Calculated properties

| Formula | System | Functional | Remark | Result |
|---|---|---|---|---|
| reaction AlH(hfac)* → AlH* + hfac* on Al-terminated θ-CuAl2(001) | hfac: hexafluoroacetylacetonate | harmonic transition-state theory on optB88-vdW//rev-vdW-DF2 | the same calculation in rev-vdW-DF2 missed its lab check on barriers; the barrier may be too low, as DFT didn't follow the whole path; DFT didn't follow the whole path | log₁₀ of the forward rate constant k_f (s⁻¹) at 200 °C -0.3; log₁₀ of the forward rate constant k_f (s⁻¹) at 300 °C 2.1; log₁₀ of the forward rate constant k_f (s⁻¹) at 400 °C 3.9 |
| clean (110) facet of W | reaction HfCp(NMe2)3 → C11H22HfN3* + H* (by C-H scission; HfCp(NMe2)3 = (cyclopentadienyl)tris(dimethylamido)hafnium) at a full inhibitor layer of CF3COOH (bound by CF3COOH → C2OF3* + O* + ½ H2; 3.4 per nm²), 1.48 nm² cell, gas at 10 Pa | transition-state theory on rev-vdW-DF2//r2SCAN+rVV10 | not checked against measurements; the adsorbed precursor is ionized, so this holds only at about one per cell; with estimated vibrations | common logarithm of the forward reaction rate coefficient (per second, from the adsorbed state) at 250 °C 10.5 |